At the HSE06 + SOC level, negative charge carriers (e⁻) in La2GeI2 (R-3m) shows a thermoelectric power at 300 K and a carrier density of 1e+18 cm⁻³ of -575 μV K⁻¹, a thermoelectric power at 300 K and a carrier density of 1e+19 cm⁻³ of -377 μV K⁻¹, a thermoelectric power at 300 K and a carrier density of 1e+20 cm⁻³ of -181 μV K⁻¹ and a thermoelectric power at 300 K and a carrier density of 1e+21 cm⁻³ of -31 μV K⁻¹.
According to HSE06 + SOC, valence-band holes in Wadsley–Roth Nb9VO25 has a thermoelectric power at 300 K and a carrier density of 1e+18 cm⁻³ of 657 μV K⁻¹, a thermoelectric power at 300 K and a carrier density of 1e+19 cm⁻³ of 459 μV K⁻¹, a thermoelectric power at 300 K and a carrier density of 1e+20 cm⁻³ of 263 μV K⁻¹ and a thermoelectric power at 300 K and a carrier density of 1e+21 cm⁻³ of 90 μV K⁻¹.
At the r2SCAN + SOC level, negative charge carriers (e⁻) in layered perovskite Na2La2Ti3O10 shows a thermoelectric power at 300 K and a carrier density of 1e+18 cm⁻³ of -471 μV K⁻¹, a thermoelectric power at 300 K and a carrier density of 1e+19 cm⁻³ of -273 μV K⁻¹ and a thermoelectric power at 300 K and a carrier density of 1e+20 cm⁻³ of -85 μV K⁻¹.
According to r2SCAN + SOC, valence-band holes in Ag2MgP2S6 (C2/c) has a thermoelectric power at 300 K and a carrier density of 1e+18 cm⁻³ of 622 μV K⁻¹, a thermoelectric power at 300 K and a carrier density of 1e+19 cm⁻³ of 425 μV K⁻¹, a thermoelectric power at 300 K and a carrier density of 1e+20 cm⁻³ of 239 μV K⁻¹ and a thermoelectric power at 300 K and a carrier density of 1e+21 cm⁻³ of 101 μV K⁻¹.
At the r2SCAN + SOC level, negative charge carriers (e⁻) in AgCuHgGeS4 (I-4) (remark: The undoped crystal's own electrons and holes change the coefficient by 10 μV/K or more up to 10¹⁸ per cm³ at 600 K and up to 10¹⁹ at 900 K, and the second set's often at heavier doping and lower temperature too. Those values hang on the gap, and on giving electrons and holes the same relaxation time. r2SCAN usually makes a gap too narrow. HSE06 gives these bands a gap of 1.03 eV) shows a thermoelectric power at 300 K and a carrier density of 1e+18 cm⁻³ of -191 μV K⁻¹, a thermoelectric power at 300 K and a carrier density of 1e+19 cm⁻³ of -70 μV K⁻¹ and a thermoelectric power at 300 K and a carrier density of 1e+20 cm⁻³ of -27 μV K⁻¹.
According to HSE06 + SOC, valence-band holes in Li2La2Ti3O10 (I4/mmm) has a thermoelectric power at 300 K and a carrier density of 1e+18 cm⁻³ of 734 μV K⁻¹, a thermoelectric power at 300 K and a carrier density of 1e+19 cm⁻³ of 536 μV K⁻¹, a thermoelectric power at 300 K and a carrier density of 1e+20 cm⁻³ of 344 μV K⁻¹ and a thermoelectric power at 300 K and a carrier density of 1e+21 cm⁻³ of 173 μV K⁻¹.
According to r2SCAN + SOC, electrons in Cd5ZnO6 (C2/m) (remark: The undoped crystal's own electrons and holes change the coefficient by 10 μV/K or more up to 10¹⁸ per cm³ at 300 K, up to 10¹⁹ at 600 K and up to 10¹⁹ at 900 K, and the second set's often at heavier doping and lower temperature too. Those values hang on the gap, and on giving electrons and holes the same relaxation time. r2SCAN usually makes a gap too narrow. HSE06 gives these bands a gap of 1.02 eV) has a thermoelectric power at 300 K and a carrier density of 1e+18 cm⁻³ of -220 μV K⁻¹, a thermoelectric power at 300 K and a carrier density of 1e+19 cm⁻³ of -94 μV K⁻¹ and a thermoelectric power at 300 K and a carrier density of 1e+20 cm⁻³ of -25 μV K⁻¹.
At the HSE06 + SOC level, valence-band holes in PdSeO3 (P21/m) shows a thermoelectric power at 300 K and a carrier density of 1e+18 cm⁻³ of 616 μV K⁻¹, a thermoelectric power at 300 K and a carrier density of 1e+19 cm⁻³ of 419 μV K⁻¹, a thermoelectric power at 300 K and a carrier density of 1e+20 cm⁻³ of 228 μV K⁻¹ and a thermoelectric power at 300 K and a carrier density of 1e+21 cm⁻³ of 78 μV K⁻¹.
According to r2SCAN + SOC, negative charge carriers (e⁻) in KAl(CO3)(OH)2 (Cmcm) has a thermoelectric power at 300 K and a carrier density of 1e+18 cm⁻³ of -432 μV K⁻¹, a thermoelectric power at 300 K and a carrier density of 1e+19 cm⁻³ of -239 μV K⁻¹, a thermoelectric power at 300 K and a carrier density of 1e+20 cm⁻³ of -85 μV K⁻¹ and a thermoelectric power at 300 K and a carrier density of 1e+21 cm⁻³ of -49 μV K⁻¹.
At the r2SCAN + SOC level, valence-band holes in Ag2ZnGeTe4 (I-4) (remark: The undoped crystal's own electrons and holes change the coefficient by 10 μV/K or more up to 10¹⁹ per cm³ at 600 K and up to 10¹⁹ at 900 K, and the second set's often at heavier doping and lower temperature too. Those values, of which some even have their sign reversed, hang on the gap, and on giving electrons and holes the same relaxation time. r2SCAN usually makes a gap too narrow. HSE06 gives these bands a gap of 0.72 eV) shows a thermoelectric power at 300 K and a carrier density of 1e+18 cm⁻³ of 363 μV K⁻¹, a thermoelectric power at 300 K and a carrier density of 1e+19 cm⁻³ of 198 μV K⁻¹, a thermoelectric power at 300 K and a carrier density of 1e+20 cm⁻³ of 92 μV K⁻¹ and a thermoelectric power at 300 K and a carrier density of 1e+21 cm⁻³ of 31 μV K⁻¹.
At the r2SCAN + SOC level, negative charge carriers (e⁻) in Ir2Se3 (R-3c) (remark: The undoped crystal's own electrons and holes change the coefficient by 10 μV/K or more up to 10¹⁸ per cm³ at 600 K and up to 10²⁰ at 900 K, and the second set's often at heavier doping and lower temperature too. Those values, of which some even have their sign reversed, hang on the gap, and on giving electrons and holes the same relaxation time. r2SCAN usually makes a gap too narrow. HSE06 gives these bands a gap of 1.07 eV) shows a thermoelectric power at 300 K and a carrier density of 1e+18 cm⁻³ of -612 μV K⁻¹, a thermoelectric power at 300 K and a carrier density of 1e+19 cm⁻³ of -415 μV K⁻¹, a thermoelectric power at 300 K and a carrier density of 1e+20 cm⁻³ of -224 μV K⁻¹ and a thermoelectric power at 300 K and a carrier density of 1e+21 cm⁻³ of -86 μV K⁻¹.
At the HSE06 + SOC level, valence-band holes in Ca2AsI (R-3m) shows a thermoelectric power at 300 K and a carrier density of 1e+18 cm⁻³ of 466 μV K⁻¹, a thermoelectric power at 300 K and a carrier density of 1e+19 cm⁻³ of 275 μV K⁻¹, a thermoelectric power at 300 K and a carrier density of 1e+20 cm⁻³ of 128 μV K⁻¹ and a thermoelectric power at 300 K and a carrier density of 1e+21 cm⁻³ of 73 μV K⁻¹.